Calculated properties

SiO2 layer on Si(001) (model no. 2), Si dangling bond (backed by three Si, a centre of the Pb family) near the interface, 1.2 Å into the Si from interface 2, total charge 0, reaction: Si-H + H′2 → Si-H′ + HH′ by r2SCAN+rVV10 + transition-state theory with a kT/h prefactor (remark: one path at one site in one model; the same calculation in HSE06 missed its lab check) → base-10 logarithm of the reverse rate constant (s⁻¹) including zero-point energy at 125 °C -17.9, base-10 logarithm of the reverse rate constant (s⁻¹) including zero-point energy at 400 °C -5.1
N dangling bond bonded to three Ga, close to the interface of Si3N4 on polar Al0.25Ga0.75N faces, 0.9 Å into the Al0.25Ga0.75N from interface 2, the N face, (000-1), of Al0.25Ga0.75N against Si3N4, total charge 0, reaction: N• + H2 → N-H + H by LC-ωPBE + transition-state theory with a kT/h prefactor (remark: one path at one site in one model; the released atom ends up bonded, not free; not checked against measurements) → base-10 logarithm of the reverse rate constant (s⁻¹) including zero-point energy at 125 °C -0.6, base-10 logarithm of the reverse rate constant (s⁻¹) including zero-point energy at 400 °C 5.1
O vacancy in the vicinity of the a-InGaZnO4/a-SiO2 interface (model no. 2), 6.6 Å into the amorphous InGaZnO4 from interface 1, total charge +1, reaction: H in the O vacancy → the vacancy + H on a nearby anion by HSE06 + transition-state theory with a kT/h prefactor (remark: one path at one site in one model; the products have a lower arrangement; not checked against measurements) → base-10 logarithm of the reverse rate constant (s⁻¹) including zero-point energy at 125 °C 0.0, base-10 logarithm of the reverse rate constant (s⁻¹) including zero-point energy at 400 °C 5.5
a Si dangling bond (backed by three C) near the interface of SiO2 on the polar faces of 4H-SiC, 0.8 Å into the 4H-SiC from interface 1, the Si face, (0001), of 4H-SiC against SiO2, total charge -1, reaction: Si-H → H in one of that atom's back bonds by r2SCAN + transition-state theory with a kT/h prefactor (remark: one path at one site in one model; the bonds that change differ from those named; the same calculation in HSE06 missed its lab check) → base-10 logarithm of the reverse rate constant (s⁻¹) including zero-point energy at 125 °C 10.0, base-10 logarithm of the reverse rate constant (s⁻¹) including zero-point energy at 400 °C 11.4